crystal & space group & functional & remark & result \\
\hline
NaPbMoF$_{6}$ & P$\bar{3}$1c, No. 163 & r²SCAN + SOC & - & anisotropy constant K 0.31 MJ/m³; magnetocrystalline anisotropy (MCA) 0.28 meV per magnetic atom; μ₀H_a 3.2 T; magnetic hardness parameter κ 2.58; upper bound on (BH)_max 12 kJ/m³ \\
silver ditungstate & P$\bar{1}$, No. 2 & GW (G₀W₀@r²SCAN) & - & calculated E$_{g}$^dir 3.29 eV; calculated band gap with SOC 3.21 eV; calculated minimum vertical band gap in the presence of SOC 3.26 eV \\
Fe$_{6}$Rh$_{5}$Pt & P2/m, No. 10 & r²SCAN + SOC & - & Pt orbital moment for magnetization along the b axis 0.116 μ_B; Pt orbital moment for magnetization along [−0.71 0 1] 0.117 μ_B \\
tetragonal SnO(001) with a cubic Bi$_{4}$Si$_{3}$O$_{12}$(100) overlayer & - & r²SCAN+rVV10 with HSE06 band edges & this method missed its lab check & E$_{c}$(Bi$_{4}$Si$_{3}$O$_{12}$) - E$_{c}$(SnO) 1.52 eV \\
Zr$_{2}$VIr$_{3}$ & P6$_{3}$/mmc, No. 194 & r2SCAN & - & V$_{zz}$(Ir) -17.4 ×10²¹ V/m²; EFG asymmetry parameter η at the Ir site 0.22; magnitude of e²qQ/h at the Ir site 344 MHz; highest ν$_{NQR}$(Ir) 173 MHz \\
La$_{2}$IrAuZn$_{4}$ & Amm2, No. 38 & r2SCAN & - & V$_{zz}$(Ir) 37.9 ×10²¹ V/m²; EFG asymmetry parameter η at the Ir site 0.28; magnitude of e²qQ/h at the Ir site 748 MHz; highest ν$_{NQR}$(Ir) 379 MHz; V$_{zz}$(Au) 29.0 ×10²¹ V/m²; EFG asymmetry parameter η at the Au site 0.04 \\
rhombohedral GeSb$_{2}$Te$_{4}$(0001) with an orthorhombic Ag$_{2}$SO$_{4}$(001) overlayer & - & r²SCAN+rVV10 with HSE06 band edges & this method missed its lab check & E$_{c}$(Ag$_{2}$SO$_{4}$) - E$_{c}$(GeSb$_{2}$Te$_{4}$) 1.39 eV \\
YFe$_{2}$Al$_{2}$C & P4/mmm, No. 123 & r²SCAN + SOC & - & orbital moment μ$_{L}$ of Fe with magnetisation parallel to [110] 0.044 μ_B \\